Simulation summary

When As_Al near the Al2O3/In0.5Ga0.5As(001) heterointerface on the cation-terminated face (3.2 Å into the amorphous Al2O3 from interface 1, the upper cation-terminated (001) face of In0.5Ga0.5As against Al2O3, at a site bonded to 4 O) is calculated with r²SCAN (remark: one site in one model; one charge is only metastable; the same calculation in HSE06 missed its lab check), the transition level above valence band of In0.5Ga0.5As (+2/+1) is 0.60 eV.